First-principles data

Calculations on a free-standing ZrO2 slab (parent phase: tetragonal P42/nmc, orientation: (101), cation layers: 2) (reference cell for hkl: 3.6 × 3.6 × 5.2 Å, adsorbate loading per face: 4 H2O per 45 Å²) with one-shot HSE06 on r2SCAN+rVV10 orbitals and geometries (remark: not checked against measurements; sensitive to the arrangement of H; the k-mesh can miss a band edge) yield an electron affinity (EA) based on the bulk conduction band edge, averaged over the top and bottom surfaces of 0.94 eV. Calculations on a substrate-free brookite-type TiO2 film ((001) orientation, 6 cation layers) (reference cell for hkl: 9.2 × 5.4 × 5.1 Å, adsorbate loading per face: 2 HF per 50 Å²) with one-shot HSE06 on r2SCAN+rVV10 orbitals and geometries (remark: not checked against measurements; sensitive to the arrangement of H; one-shot gaps come out too wide in this compound; the k-mesh can miss a band edge) yield an electron affinity (EA) based on the bulk conduction band edge, averaged over the top and bottom surfaces of 4.45 eV. Calculations on a free-standing (110) slab of monoclinic (P21/c) HfO2 with 8 cation layers (NH groups replacing surface oxygen one for one, 1 per 38 Å² on each face) with one-shot HSE06 on r2SCAN+rVV10 orbitals and geometries (remark: not checked against measurements; sensitive to the arrangement of H; the k-mesh can miss a band edge) yield an electron affinity (EA) based on the bulk conduction band edge, averaged over the top and bottom surfaces of 0.89 eV. With one-shot HSE06 on r2SCAN+rVV10 orbitals and geometries, we obtain for a free-standing (111) slab of monoclinic (P21/c) Hf0.5Zr0.5O2 with 3 cation layers (alternating Hf/Zr atomic layers, clean surfaces) (remark: not checked against measurements; the k-mesh can miss a band edge) an electron affinity (EA) based on the bulk conduction band edge, averaged over the top and bottom surfaces of 2.58 eV. With r2SCAN+rVV10, we obtain for a substrate-free film of 3 cation layers cut parallel to (0001) from a wurtzite-type ZnO crystal (P63mc) (2×2 supercell, 2 OH⁻ adsorbed on the positive surface and as many H⁺ on the negative surface per 36 Å² cell) (remark: not checked against measurements; sensitive to the arrangement of H; the k-mesh can miss a band edge) an electron affinity χ of the positively poled surface, referenced to the bulk conduction band minimum of 2.97 eV and an electron affinity from the bulk CBM at the negative polar surface of 3.80 eV. Calculations on a free-standing (001) film of 6 cation layers cut from β (C2/m) Ga2O3 (indexed on a 12.2 × 3.0 × 5.8 Å cell, 2×1 cell, with 2 H2O taken up on each face per 37 Å² cell) with r2SCAN+rVV10 (remark: not checked against measurements; sensitive to the arrangement of H; the k-mesh can miss a band edge) yield an electron affinity (EA) based on the bulk conduction band edge, averaged over the top and bottom surfaces of 4.08 eV. With one-shot HSE06 on r2SCAN+rVV10 orbitals and geometries, we obtain for a free-standing (100) film of 7 cation layers cut from body-centred tetragonal (P42/mnm) GaN (Miller indices referred to a 5.5 × 5.5 × 3.2 Å cell, clean surface) (remark: not checked against measurements; the k-mesh can miss a band edge) an electron affinity (EA) based on the bulk conduction band edge, averaged over the top and bottom surfaces of 3.33 eV. Calculations on a free-standing rutile (P42/mnm) SnO2(101) slab with 6 cation layers (pristine surfaces, 2D lattice optimized, areas of the initial as-cut cell) with one-shot HSE06 on r2SCAN+rVV10 orbitals and geometries (remark: not checked against measurements; a one-shot gap may be too wide; the k-mesh can miss a band edge) yield an electron affinity (EA) based on the bulk conduction band edge, averaged over the top and bottom surfaces of 5.82 eV. With r2SCAN+rVV10, we obtain for a substrate-free film of 4 cation layers cut parallel to (0001) from a wurtzite-type AlN crystal (P63mc) (2×2 surface unit cell, area 33 Å², 3 F⁻ added to the positively charged face and an equal number of H⁺ to the negatively charged face) (remark: not checked against measurements; sensitive to the arrangement of H; the k-mesh can miss a band edge) an electron affinity χ of the positively poled surface, referenced to the bulk conduction band minimum of 4.46 eV and an electron affinity from the bulk CBM at the negative polar surface of -0.41 eV.